When Tm2Pd2In in P4/mbm is calculated with r²SCAN (remark: 4f moments left out), the magnetization M is 0.00 μB per atom.
We ran r²SCAN on ilmenite-type sodium niobium oxide and found that its magnetization M is 0.00 μB per atom.
When InNbO4 in P2/c is calculated with r²SCAN, the magnetization M is 0.00 μB per atom.
When Co5Al4Si in P4/mmm is calculated with r²SCAN (remark: the magnetic order is undecided), the magnetization M is 0.17 μB per atom.
We ran r²SCAN on Co4GaSn3 in R3 and found that its magnetization M is 0.38 μB per atom.
When Pr3Co3Ga in Cmcm is calculated with PBEsol (remark: 4f moments left out), the magnetization M is 0.00 μB per atom.
When HoMgNi2As2 in P-3m1 is calculated with r²SCAN (remark: 4f moments left out), the magnetization M is 0.00 μB per atom.
We ran r²SCAN+U on scheelite-type strontium chromate and found that its magnetization M is 0.00 μB per atom.